DFT results

[r2SCAN + spin-orbit coupling] tetragonal Fe1 Pt6 Ti1 [P4/mmm, tetragonal]: magnetic anisotropy energy (MAE) = 0.29 meV per magnetic atom
[r2SCAN+U] monoclinic Ba1 Cu1 O5 Os1 [C2/c, monoclinic]: electric field gradient (EFG) Vzz at osmium nuclei = -10.1 ×10²¹ V/m², EFG asymmetry parameter η at the Os site = 0.81, Os quadrupolar coupling constant CQ (absolute value) = 210 MHz, highest NQR transition frequency for Os = 116 MHz
[HSE06 + spin-orbit coupling] monoclinic Co3 O6 Y1 [C2/m, monoclinic], p-type carriers: thermopower at 300 K for a doping level of 1e+18 cm⁻³ = 754 μV/K, thermopower at 300 K for a doping level of 1e+19 cm⁻³ = 555 μV/K, thermopower at 300 K for a doping level of 1e+20 cm⁻³ = 357 μV/K, thermopower at 300 K for a doping level of 1e+21 cm⁻³ = 161 μV/K
[r2SCAN+rVV10 with HSE06 band edges] P-3m1 BaMg2P2(0001) on C2/c Bi2Se3O10(110) (remark: this method missed its lab check): conduction-band edge of the film above that of the substrate = 0.30 eV
[r2SCAN + spin-orbit coupling] orthorhombic Fe2 Ir1 Ni1 [Cmmm, orthorhombic]: magnetocrystalline anisotropy energy per unit volume = 1.36 MJ/m³
[r2SCAN shifted to the HSE06 gap] CsV4S8 [C2]: refractive index in the long-wavelength limit = 3.44, high-frequency relative permittivity = 12.4, refractive index n (λ = 589 nm) = 2.32, birefringence Δn at long wavelengths = 1.837, birefringence value (Δn) at λ = 589 nm = 0.468, absorption threshold for vertical transitions at α = 1 μm⁻¹ = 0.61 eV
[r²SCAN] monoclinic Au2 Ba1 Ga5 [C2/m, monoclinic]: Au quadrupolar coupling constant CQ (absolute value) = 107 MHz, highest NQR transition frequency for Au = 53.4 MHz
[r2SCAN+rVV10] P63/mmc CuS(0001)/Fm-3m Rb2Se(111) stack (remark: this method failed a lab check: work of separation): ideal work of separation = 0.40 J/m²
[HSE06 + spin-orbit coupling] YInO3 [P63cm], holes: peak relaxation-time-normalized power factor at 600 K = 46 ×10¹⁰ W/(m K² s), peak relaxation-time-normalized power factor at 900 K = 51 ×10¹⁰ W/(m K² s)
[HSE] CoSb2-type rhodium diphosphide, H_i defect (remark: further charges may be stable): transition level ε(+/-) measured from the VBM = 0.48 eV, transition level ε(+/-) measured down from the CBM = 0.34 eV
[r²SCAN] tetragonal Co1 Fe3 Pd12 [P4/mmm, tetragonal]: shortest Pd–Pd distance = 2.72 Å
[r²SCAN] orthorhombic Au1 Ba1 In1 Sn2 [Imm2, orthorhombic], 197Au Mössbauer spectroscopy: quadrupolar splitting for Au = -0.33 mm/s, electric field gradient (EFG) Vzz at gold nuclei = -2.82 ×10²¹ V/m², EFG asymmetry parameter η at the Au site = 0.85